Crystal	Space group	Method	Result
potassium sodium copper bromide (K3Na3CuBr8)	C2/m	r²SCAN+rVV10	closest Cu–Br contact distance 2.44 angstrom; closest Na–Br contact distance 2.93 angstrom; closest K–Br contact distance 3.18 angstrom
Y-Pd-Bi compound Y4Pd15Bi	P4/mmm	r2SCAN	smallest palladium–palladium separation d_min 2.87 angstrom; closest Y–Pd contact distance 2.87 angstrom; closest Pd–Bi contact distance 2.88 angstrom